According to HSE06 + one-dimensional multiphonon theory, As on the O site in wurtzite OZn (total magnetic moment 0 μB for q = +5 and 1 μB for q = +4, metastable configuration at q = +5) (remark: it has rearranged away from the named sites; one charge is never the lowest (negative U); the same atoms are lower as another defect; an unsure charge correction; one vibration describes it poorly; from an extrapolated curve; other routes probably dominate; such values missed their lab check badly, and real capture can be far faster) has a direct multiphonon capture cross-section at 300 K (electron capture at charge +5) of 1.3e-14 cm², a direct multiphonon capture cross-section at 150 K (electron capture at charge +5) of 2.1e-14 cm², a direct multiphonon capture cross-section at 450 K (electron capture at charge +5) of 9.4e-15 cm², a direct multiphonon capture coefficient at 300 K (electron capture at charge +5) of 3e-07 cm³/s and an activation energy of the capture cross-section near 300 K (electron capture at charge +5) of -0.02 eV.

According to DD-r2SCAN + one-dimensional multiphonon theory with HSE06 coupling, the Ga–Zr complex (Ga_Si–Zr_Si) in low quartz (O2Si) (overall spin moment 1 μB when the defect charge is 0, 0 μB when it is -1) (remark: the pair isn't bound at some charges; from an extrapolated curve; depends on where the coupling is taken; such values missed their lab check badly, and real capture can be far faster) has a direct multiphonon capture cross-section at 300 K (hole capture at charge -1) of 1.8e-18 cm².

According to r2SCAN + one-dimensional multiphonon theory with HSE06 coupling, Y on the Ti site in anatase (O2Ti) (overall spin moment 1 μB when the defect charge is 0, 0 μB when it is -1) (remark: the same atoms are lower as another defect; the host also self-traps holes; from an extrapolated curve; such values missed their lab check badly, and real capture can be far faster) has a direct multiphonon capture cross-section at 300 K (hole capture at charge -1) of 2.4e-16 cm².

At the DD-r2SCAN + one-dimensional multiphonon theory with HSE06 coupling level, Tc on the Si site in beta-N4Si3 (total magnetic moment 0 μB for q = -3 and 1 μB for q = -4, metastable configuration at q = -4) (remark: one charge is never the lowest (negative U); an unsure charge correction; the repulsion is overstated; such values missed their lab check badly, and real capture can be far faster) shows a direct multiphonon capture cross-section at 300 K (electron capture at charge -3) of 1.3e-22 cm².

At the DD-r2SCAN + one-dimensional multiphonon theory with HSE06 coupling level, the Ga–vacancy complex (Ga_Al–V_Al) in 2H-AlN (overall spin moment 2 μB when the defect charge is -1, 1 μB when it is -2) (remark: from an extrapolated curve; other routes probably dominate; such values missed their lab check badly, and real capture can be far faster) shows a direct multiphonon capture cross-section at 300 K (hole capture at charge -2) of 9.5e-24 cm².

According to HSE06 + one-dimensional multiphonon theory, the Al–vacancy complex (Al_Ga–V_Ga) in GaInO4Zn [P2/m] (cation-ordered cell, M = 1 μB at charge 0, M = 0 μB at charge -1) (remark: one charge is never the lowest (negative U); the carrier changes its orbital on the way; such values missed their lab check badly, and real capture can be far faster) has a direct multiphonon capture cross-section at 300 K (electron capture at charge 0) of 2.8e-16 cm², a direct multiphonon capture cross-section at 150 K (electron capture at charge 0) of 2.3e-16 cm², a direct multiphonon capture cross-section at 450 K (electron capture at charge 0) of 2.8e-16 cm², a direct multiphonon capture coefficient at 300 K (electron capture at charge 0) of 6.5e-09 cm³/s and an activation energy of the capture cross-section near 300 K (electron capture at charge 0) of 0.00 eV.

According to HSE06 + one-dimensional multiphonon theory, F on the O site in α-Al2O3 [R-3c] (overall spin moment 1 μB when the defect charge is 0, 0 μB when it is -1) (remark: one charge is never the lowest (negative U); it has rearranged away from the named sites; one vibration describes it poorly; from an extrapolated curve; such values missed their lab check badly, and real capture can be far faster) has a direct multiphonon capture cross-section at 300 K (electron capture at charge 0) of 2.3e-16 cm², a direct multiphonon capture cross-section at 150 K (electron capture at charge 0) of 2.6e-18 cm², a direct multiphonon capture cross-section at 450 K (electron capture at charge 0) of 1.6e-15 cm², a direct multiphonon capture coefficient at 300 K (electron capture at charge 0) of 4.4e-09 cm³/s and an activation energy of the capture cross-section near 300 K (electron capture at charge 0) of 0.14 eV.

At the HSE06 + one-dimensional multiphonon theory level, the Ga–vacancy complex (Ga_Hf–V_O) in HfO4Zr [Pc] (O position, neighbour shell 2 Hf + 1 Zr averaging 2.11 Å, spin moment 1 μB at q = -2, 0 μB at q = -3) (remark: it has rearranged away from the named sites; such values missed their lab check badly, and real capture can be far faster) shows a direct multiphonon capture cross-section at 300 K (electron capture at charge -2) of 9.8e-20 cm², a direct multiphonon capture cross-section at 150 K (electron capture at charge -2) of 6.8e-21 cm², a direct multiphonon capture cross-section at 450 K (electron capture at charge -2) of 3.4e-19 cm², a direct multiphonon capture coefficient at 300 K (electron capture at charge -2) of 8.5e-13 cm³/s and an activation energy of the capture cross-section near 300 K (electron capture at charge -2) of 0.09 eV.

According to HSE06 + one-dimensional multiphonon theory, Al on the Y site in cubic O3Y2 [Ia-3] (Y site with O coordination number 6 and average bond distance 2.28 Å, supercell moment 2 μB for charge +2, 1 μB for charge +1) (remark: the carrier changes its orbital on the way; the host also self-traps holes; from an extrapolated curve; such values missed their lab check badly, and real capture can be far faster) has a direct multiphonon capture cross-section at 300 K (hole capture at charge +1) of 7.3e-20 cm², a direct multiphonon capture cross-section at 150 K (hole capture at charge +1) of 3.6e-21 cm², a direct multiphonon capture cross-section at 450 K (hole capture at charge +1) of 3.1e-19 cm², a direct multiphonon capture coefficient at 300 K (hole capture at charge +1) of 5e-13 cm³/s and an activation energy of the capture cross-section near 300 K (hole capture at charge +1) of 0.10 eV.

At the DD-r2SCAN + one-dimensional multiphonon theory with HSE06 coupling level, Fe on the La site in hexagonal La2O3 (total magnetic moment 6 μB for q = +3 and 7 μB for q = +2, metastable configuration at q = +3) (remark: the same atoms are lower as another defect; may be a broken-symmetry spin state; the host also self-traps holes; such values missed their lab check badly, and real capture can be far faster) shows a direct multiphonon capture cross-section at 300 K (hole capture at charge +2) of 3.2e-18 cm².

At the HSE06 + one-dimensional multiphonon theory level, Rh on the Ti site in tetragonal O3SrTi (overall spin moment 1 μB when the defect charge is 0, 0 μB when it is -1) (remark: the carrier changes its orbital on the way; depends on the cell's size; may include a distortion of the host itself; such values missed their lab check badly, and real capture can be far faster) shows a direct multiphonon capture cross-section at 300 K (electron capture at charge 0) of 1.9e-19 cm², a direct multiphonon capture cross-section at 150 K (electron capture at charge 0) of 9.6e-20 cm², a direct multiphonon capture cross-section at 450 K (electron capture at charge 0) of 5.7e-19 cm², a direct multiphonon capture coefficient at 300 K (electron capture at charge 0) of 2.2e-12 cm³/s and an activation energy of the capture cross-section near 300 K (electron capture at charge 0) of 0.05 eV.

According to r2SCAN + one-dimensional multiphonon theory with HSE06 coupling, O on N's site next to interstitial H in wurtzite GaN [P63mc] (net spin 1 μB at charge +1 and 0 μB at charge 0, in a metastable form at charge 0) (remark: one charge is never the lowest (negative U); the pair isn't bound at some charges; one charge would lose its carrier to a band; such values missed their lab check badly, and real capture can be far faster) has a direct multiphonon capture cross-section at 300 K (electron capture at charge +1) of 7.6e-16 cm² and a direct multiphonon capture cross-section at 300 K (hole capture at charge 0) of 2e-22 cm².

At the DD-r2SCAN + one-dimensional multiphonon theory with HSE06 coupling level, the Si–H complex (Si_C–H_i) in 4H-CSi [P6_3mc] (at a hexagonal (h) C lattice site, total spin moment 1 μB in the 0 charge state and 0 μB in the -1 charge state, a metastable rather than ground state in the -1 charge state) (remark: one charge is never the lowest (negative U); such values missed their lab check badly, and real capture can be far faster) shows a direct multiphonon capture cross-section at 300 K (electron capture at charge 0) of 2e-16 cm².

At the DD-r2SCAN + one-dimensional multiphonon theory with HSE06 coupling level, Se on the O site in monoclinic O2Zr [P2_1/c] (O site with Zr coordination number 3 and average bond distance 2.09 Å, supercell moment 1 μB for charge +1, 0 μB for charge 0) (remark: it has rearranged away from the named sites; one charge is never the lowest (negative U); from an extrapolated curve; other routes probably dominate; depends on where the coupling is taken; such values missed their lab check badly, and real capture can be far faster) shows a direct multiphonon capture cross-section at 300 K (electron capture at charge +1) of 1.1e-23 cm².

At the DD-r2SCAN + one-dimensional multiphonon theory with HSE06 coupling level, a Pt substitutional in diamond (C) (overall spin moment 3 μB when the defect charge is -1, 2 μB when it is -2) (remark: such values missed their lab check badly, and real capture can be far faster) shows a direct multiphonon capture cross-section at 300 K (electron capture at charge -1) of 7.9e-19 cm².

According to r2SCAN + one-dimensional multiphonon theory with HSE06 coupling, Cu on Ga's site in zinc-blende GaAs [F-43m] (net spin 1 μB at charge -1 and 0 μB at charge -2) (remark: from an extrapolated curve; other routes probably dominate; such values missed their lab check badly, and real capture can be far faster) has a direct multiphonon capture cross-section at 300 K (hole capture at charge -2) of 2.8e-19 cm².

At the DD-r2SCAN + one-dimensional multiphonon theory with HSE06 coupling level, interstitial Fe in monoclinic HfO2 [P21/c] (net spin 2 μB at charge 0 and 1 μB at charge -1) (remark: a lower electronic state was found; such values missed their lab check badly, and real capture can be far faster) shows a direct multiphonon capture cross-section at 300 K (electron capture at charge 0) of 4.2e-16 cm².

At the HSE06 + one-dimensional multiphonon theory level, Sb on the Ga site in β-Ga2O3 (Ga site with O coordination number 6 and average bond distance 2.00 Å, supercell moment 1 μB for charge +1, 0 μB for charge 0) (remark: one charge is never the lowest (negative U); near or past the s-wave limit, so it only shows fast capture; such values missed their lab check badly, and real capture can be far faster) shows a direct multiphonon capture cross-section at 300 K (electron capture at charge +1) of 2.2e-12 cm², a direct multiphonon capture cross-section at 150 K (electron capture at charge +1) of 4.9e-12 cm², a direct multiphonon capture cross-section at 450 K (electron capture at charge +1) of 1.3e-12 cm², a direct multiphonon capture coefficient at 300 K (electron capture at charge +1) of 5e-05 cm³/s and an activation energy of the capture cross-section near 300 K (electron capture at charge +1) of -0.03 eV.

At the HISS + one-dimensional multiphonon theory with HSE06 coupling level, the Ga–Sn complex (Ga_Si–Sn_Si) in diamond cubic Si (overall spin moment 1 μB when the defect charge is 0, 0 μB when it is -1) (remark: the pair isn't bound at some charges; from an extrapolated curve; near or past the s-wave limit, so it only shows fast capture; such values missed their lab check badly, and real capture can be far faster) shows a direct multiphonon capture cross-section at 300 K (hole capture at charge -1) of 1.5e-13 cm².

According to HISS + one-dimensional multiphonon theory with HSE06 coupling, C on S's site in 2H-WS2 [P63/mmc] (net spin 0 μB at charge 0 and 1 μB at charge -1) (remark: other routes probably dominate; such values missed their lab check badly, and real capture can be far faster) has a direct multiphonon capture cross-section at 300 K (hole capture at charge -1) of 2.1e-15 cm².

At the HISS + one-dimensional multiphonon theory with HSE06 coupling level, Ge on Zn's site in zinc-blende ZnSe [F-43m] (net spin 1 μB at charge +1 and 0 μB at charge 0) (remark: from an extrapolated curve; other routes probably dominate; such values missed their lab check badly, and real capture can be far faster) shows a direct multiphonon capture cross-section at 300 K (electron capture at charge +1) of 1.7e-17 cm².

At the HSE06 + one-dimensional multiphonon theory level, the Mg–vacancy complex (Mg_In–V_O) in cubic In2O3 (at the In site with 6 O neighbors (average distance 2.19 Å), spin moment 1 μB in the +2 charge state and 0 μB in the +1 charge state, with the +1 charge state in a metastable structure) (remark: the host also self-traps holes; the repulsion is overstated; such values missed their lab check badly, and real capture can be far faster) shows a direct multiphonon capture cross-section at 300 K (hole capture at charge +1) of 9.9e-23 cm², a direct multiphonon capture cross-section at 450 K (hole capture at charge +1) of 2.9e-21 cm², a direct multiphonon capture coefficient at 300 K (hole capture at charge +1) of 5.2e-16 cm³/s and an activation energy of the capture cross-section near 300 K (hole capture at charge +1) of 0.24 eV.

According to HSE06 + one-dimensional multiphonon theory, Cr on the In site in zincblende InP [F-43m] (overall spin moment 3 μB when the defect charge is 0, 4 μB when it is -1) (remark: from an extrapolated curve; other routes probably dominate; such values missed their lab check badly, and real capture can be far faster) has a direct multiphonon capture cross-section at 300 K (electron capture at charge 0) of 5.1e-22 cm², a direct multiphonon capture cross-section at 150 K (electron capture at charge 0) of 3.6e-23 cm², a direct multiphonon capture cross-section at 450 K (electron capture at charge 0) of 2e-21 cm², a direct multiphonon capture coefficient at 300 K (electron capture at charge 0) of 2.1e-14 cm³/s, an activation energy of the capture cross-section near 300 K (electron capture at charge 0) of 0.10 eV and a direct multiphonon capture cross-section at 300 K (hole capture at charge -1) of 1.3e-19 cm².

According to DD-r2SCAN + one-dimensional multiphonon theory with HSE06 coupling, Cl on P's site in zinc-blende GaP [F-43m] (net spin 0 μB at charge +2 and 1 μB at charge +1) (remark: one charge is never the lowest (negative U); from an extrapolated curve; other routes probably dominate; such values missed their lab check badly, and real capture can be far faster) has a direct multiphonon capture cross-section at 300 K (electron capture at charge +2) of 1.4e-24 cm².